When In2Ga2SSe3 [Pm, monoclinic] (-1% biaxial strain parallel to (001)) is calculated with HSE06+D3(BJ), the lowest zone-centre optic mode frequency (negative when imaginary) is 49.56 cm-1. We ran DFT (PBEsol) on Zr3Ga [Pmmn] and found that its lowest zone-centre optic mode frequency (negative when imaginary) is 49.73 cm-1, its λe-ph is 0.889 and its electronic mean free path ℓ at 300 K is 1.575 nm. When VTi3C2N2 [P4/mmm, tetragonal] is calculated with DFT (PBEsol), the lowest zone-centre optic mode frequency (negative when imaginary) is 245.3 cm-1. We ran r2SCAN meta-GGA on TlLiCd3O4 [Cm, monoclinic] and found that its lowest zone-centre optic mode frequency (negative when imaginary) is -26.96 cm-1. We ran DFT (PBEsol) on CoNiAgIr [Pmm2, orthorhombic] (cell parameters taken from CoNiAgCu) and found that its lowest zone-centre optic mode frequency (negative when imaginary) is 107.5 cm-1. When NaLiZrSe3 [C2/m, monoclinic] is calculated with PET-MAD-S 1.6 (machine-learned potential), the lowest zone-centre optic mode frequency (negative when imaginary) is 55.99 cm-1. When CoP [I4_1md, tetragonal] is calculated with DFT-LDA, the lowest zone-centre optic mode frequency (negative when imaginary) is 122.9 cm-1. When SrNi2Si2 [I4/mmm] (-3.6% biaxial strain in the (001) plane) is calculated with HSE12s, the lowest zone-centre optic mode frequency (negative when imaginary) is 125.2 cm-1. When Bi3SbSe3Te3 [R3m, rhombohedral] is calculated with rVV10, the lowest zone-centre optic mode frequency (negative when imaginary) is 18.51 cm-1. We ran r2SCAN meta-GGA on Sr4OSe3 [P4/mmm] and found that its lowest zone-centre optic mode frequency (negative when imaginary) is -133.8 cm-1, its average high-frequency dielectric constant is 4.522, its mean long-wavelength refractive index is 2.127 and its double refraction (ne − no) is -0.013. When InAlS2 [C2/c, monoclinic] is calculated with PET-OMAD-S (machine-learned potential), the lowest zone-centre optic mode frequency (negative when imaginary) is 27.50 cm-1. When Cd2SnSSe2 [P3m1, trigonal] (cell parameters taken from Cd2ZnSSe2) is calculated with MACE-MPA-0 (machine-learned potential), the lowest zone-centre optic mode frequency (negative when imaginary) is -38.80 cm-1. We ran DFT (PBEsol) on Y3ZnGa3Ge2 [P-62m, hexagonal] and found that its lowest zone-centre optic mode frequency (negative when imaginary) is 78.64 cm-1, its e-ph resistivity at 300 K (I ∥ ab) is 51.73 uOhm cm, its c-axis electron-phonon resistivity at 300 K is 51.67 uOhm cm, its λe-ph is 0.405 and its electronic mean free path ℓ at 300 K is 5.679 nm. When Ti2Ni2GeSi [R3m, rhombohedral] is calculated with DFT (PBEsol), the lowest zone-centre optic mode frequency (negative when imaginary) is 151.7 cm-1, the orientation-averaged phonon thermal conductivity at 300 K is 23.52 W/(m·K), the phonon thermal conductivity κph in the plane normal to c at 300 K is 24.57 W/(m·K), the c-axis κ_lat at 300 K is 21.43 W/(m·K) and the isotropic average of the lattice thermal conductivity tensor at 300 K in the absence of isotopic disorder is 25.68 W/(m·K). We ran r2SCAN meta-GGA on Cd6S2SeTe3 [P3m1, trigonal] and found that its lowest zone-centre optic mode frequency (negative when imaginary) is 19.09 cm-1, its orientation-averaged phonon thermal conductivity at 300 K is 3.347 W/(m·K), its phonon thermal conductivity κph in the plane normal to c at 300 K is 3.529 W/(m·K) and its isotropic average of the lattice thermal conductivity tensor at 300 K in the absence of isotopic disorder is 3.385 W/(m·K). When In3Al2Sb2As3 [R3m, rhombohedral] is calculated with N12, the lowest zone-centre optic mode frequency (negative when imaginary) is 29.47 cm-1.